Meep, on r²SCAN predicts that Y2PS [R-3m] has a wire-grid extinction ratio at 365 nm of 15.0 dB and a wire-grid transmittance at 365 nm of 72 %.